At the r2SCAN+rVV10 level, Sr6RhPd (No. 12) shows a 44 component of the elastic stiffness tensor in Voigt notation of 9.2 GPa, a 55 component of the elastic stiffness tensor in Voigt notation of 15.1 GPa, a 66 component of the elastic stiffness tensor in Voigt notation of 9.3 GPa, a 15 component of the elastic stiffness tensor in Voigt notation of -4.2 GPa, a 25 component of the elastic stiffness tensor in Voigt notation of 1.0 GPa and a 35 component of the elastic stiffness tensor in Voigt notation of -2.0 GPa.
According to r²SCAN, MnFe5 (No. 65) has an incompressibility of 149 GPa.
According to r2SCAN+rVV10, C13H8AgF3N4O3S2 (P-1) has a hull distance of 316 meV per atom, an energy of cohesion of 4.97 eV atom⁻¹ and a crystal density of 2.20 g/cc.
At the r²SCAN level, Ca3Mg7Pd4 (No. 12) shows an imaginary part of the dielectric constant due to interband transitions at 3 eV of 4.5 and an imaginary part of the dielectric constant due to interband transitions at 5 eV of 2.9.
According to r²SCAN, SrScB12 (P4/mmm) has a DOS at the Fermi level of 0.096 per eV per atom.
According to r²SCAN, Ce2PuTaN6 (No. 14) has an electron band mass of 11.00 m_0.
At the r²SCAN level, CdInO(AsO4) (No. 15) shows a calculated bandgap energy of 2.03 eV.
At the r²SCAN level, Ti7MoN8 (No. 225) shows a titanium 3d occupation number per atom of 2.4, an EF-referenced center of mass of the occupied Ti 3d partial DOS of -4.19 eV, a molybdenum 4d occupation number per atom of 4.6, an EF-referenced center of mass of the occupied Mo 4d partial DOS of -3.84 eV, a nitrogen 2p occupation number per atom of 4.2 and an EF-referenced center of mass of the occupied N 2p partial DOS of -5.70 eV.